{"formula": "CdICl", "sg": "P3m1", "xc": "HSE06 hybrid DFT", "computed smallest direct gap [eV]": 3.05}
{"formula": "CsTa₃Te₃", "sg": "P2₁/m, monoclinic", "xc": "r2SCAN+rVV10", "computed energy band gap [eV]": 0.00}
{"formula": "TlBH₄", "sg": "F4̄3m, cubic", "xc": "r2SCAN+rVV10", "density [g/cc]": 4.82, "decomposition energy (negative if stable) [meV atom⁻¹]": 14, "E_coh per atom [eV/atom]": 3.06}
{"formula": "TiTe", "sg": "P6̄m2, hexagonal", "xc": "r2SCAN+rVV10", "net magnetization [μB per atom]": 0.00}
{"formula": "CaNiPdP₂", "sg": "I4̄m2, tetragonal", "xc": "r2SCAN meta-GGA", "intrinsic resistivity at 300 K [uOhm cm]": 19.6}
{"formula": "GeIrSe", "sg": "P2₁/c, monoclinic", "xc": "r2SCAN+rVV10", "net magnetization [μB per atom]": 0.00}
{"formula": "Ca(OH)Cl", "sg": "P6₃mc, hexagonal", "xc": "r2SCAN+rVV10", "net magnetization [μB per atom]": 0.00}
{"formula": "NaAlSeS", "sg": "Pna2₁, orthorhombic", "xc": "DD-r2SCANH with spin-orbit coupling", "DD-r²SCANH direct–fundamental gap difference Eg,dir − Eg [eV]": 0.12}